Computed values

Crystal; System; Theory; Remark; Broken backbonds per supercell
amorphous HfO2 with 5.0 Cl per nm² put in place of OH, relative to a starting surface with 6.7 OH per nm²; simulation cell with a 1.20 nm² cross-section parallel to the surface; r2SCAN+rVV10; "a rebuilt layer, which a real surface needn't reach; one patch of a glass that a learned potential made"; 1